According to PBEsol, orthorhombic NiYb(010) surface (Pnma, #62) (5.8 Å thin film) (remark: doubtful) has a surface formation energy of 1.4 J m⁻².

At the vdW-DF2 level, K2LiAgSe2 (P-4m2) shows a θ<sub>D</sub> from elastic constants of 208.3 K.

According to TM, a lead atom occupying a silicon lattice site in hexagonal SrAuSi (P-6m2, #187) (substituted fraction x = 1/8) has a mean density of states in a window of roughly ±0.4 eV centred on E<sub>F</sub> of 0.545 states/eV per atom.

According to HSE06, hexagonal Pt<sub>5</sub>Ni(10-10) surface (P-62m, #189) (16.3 Å thin film) (remark: doubtful: the cells may be in different spin or electronic states, so their differences needn't come from the stated change) has a mean density of states in a window of roughly ±0.2 eV centred on E<sub>F</sub> of 0.538 states/eV per atom, a spin polarisation near the Fermi level of -41.38 % and a largest local spin magnetic moment μ<sub>spin</sub> of 1.470 Bohr magnetons.

At the SCAN+rVV10 level, tetragonal LiCuAl<sub>2</sub>Se<sub>4</sub> (I-42m, #121) (remark: doubtful) shows a m<sub>h</sub>* (harmonic average over directions) of 0.745 m_e.

At the optPBE-vdW level, a free-standing 2D crystal of LaOAt shows an EA of 3.1 eV.

According to PET-OMat-S (machine-learned potential), Mn substituting for Cd in CdCN2 (R-3m) (1 in 13) has a substitution energy E<sub>sub</sub> of -0.3 eV.

According to BEEF-vdW, tetragonal Ba<sub>5</sub>Ag(110) surface (P4/mmm, #123) (11.7 Å thin film) has a work function Φ of 2.5 eV.

At the r2SCAN level, Ti2Co3Al (P4/mmm) shows a lattice constant a of 2.944 angstrom and a c lattice constant of 8.796 angstrom.

At the PET-OMat-S (machine-learned potential) level, neutral interstitial mercury in orthorhombic CdHg<sub>4</sub>S<sub>2</sub>Se<sub>3</sub> (Imm2, #44) (30-atom supercell, referenced to the pure elements) shows a defect formation energy of 1.3 eV.

According to r2SCAN+D3(BJ), CdAl4SbAsP2Se (Pm) (remark: doubtful: it includes the strain energy of another functional's geometry) has an excess enthalpy over a mechanical mixture of Pm CdAl<sub>4</sub>SbAs<sub>3</sub>Se and Pm CdAl<sub>4</sub>SbP<sub>3</sub>Se of -0.283 meV per atom.

At the HISS level, rhombohedral SrCaNiZn(11-20) surface (R3m, #160) (6.3 Å thin film) shows a work function Φ of 3.0 eV.

At the HSE06 level, MgLa6Sn (P4/mmm) shows a calculated E<sub>gap</sub> of 0.0 eV.

At the PBEsol level, hexagonal W<sub>2</sub>Fe<sub>3</sub>Si (P6<sub>3</sub>/mmc, #194) shows a mean density of states in a window of roughly ±0.4 eV centred on E<sub>F</sub> of 1.091 states/eV per atom, a spin polarisation near the Fermi level of -29.66 %, a Voigt–Reuss–Hill shear modulus of 137.1 GPa, a VRH Young's modulus of 353.9 GPa, a single-crystal elastic constant C11 of 509.8 GPa and a single-crystal elastic constant C12 of 215.9 GPa.

According to PBEsol, a neutral Ca interstitial in Ca2Au8Sn (P-1) (33-atom cell, from the pure elements) (remark: doubtful: the cell, or its vacuum, may be too small for this result) has a defect formation energy of -0.8 eV.

According to PBEsol+D3, CsRbLi2Cd2Te4 (C222) has a m<sub>h</sub>* (harmonic average over directions) of 0.353 m_e, a Voigt–Reuss–Hill shear modulus of 13.29 GPa, a VRH Young's modulus of 33.46 GPa, a highest phonon frequency at q = 0 for the cell used in the calculation of 315.7 cm-1, a Poisson's ratio (Voigt–Reuss–Hill average) of 0.259 and a speed of sound (longitudinal, polycrystalline) of 2.816 km/s.